Calculated properties

At the r2SCAN shifted to the HSE06 gap level, Sc$_2$Nd$_2$BaO$_7$ [P4$_2$/mnm] (remark: 4f levels left out) shows an optical absorption edge at 1 μm⁻¹ (direct transitions only) of 5.83 eV, a computed absorption onset energy minus bandgap of 0.67 eV, an optical absorption edge at 10 μm⁻¹ (direct transitions only) of 6.18 eV, a linear absorption coefficient (direct transitions, 589 nm) of 0.00 per μm and an ideal solar conversion efficiency of a 0.5 micron thick PV cell without phonon-assisted absorption of 0.0 %.

At the r2SCAN+U shifted to the HSE06 gap level, α-NaMnO2 [C2/m] shows an optical absorption edge at 1 μm⁻¹ (direct transitions only) of 3.71 eV, a computed absorption onset energy minus bandgap of 0.08 eV, an optical absorption edge at 10 μm⁻¹ (direct transitions only) of 5.09 eV, a linear absorption coefficient (direct transitions, 589 nm) of 0.00 per μm and an ideal solar conversion efficiency of a 0.5 micron thick PV cell without phonon-assisted absorption of 0.5 %.